First-principles data

hcp rhodium [P6₃/mmc] by SCAN => lowest zone-centre optic mode frequency (negative when imaginary) 146.1 cm⁻¹